{"compound": "ordered SrHf0.5Zr0.5O3", "space_group": "I4/m", "method": "DFT-HSE06", "remark": "doubtful: the cell and its end members may not have kept one structure", "alloy formation enthalpy from the I4/mcm parent compounds SrHfO3 and SrZrO3 [meV/atom]": 0.109}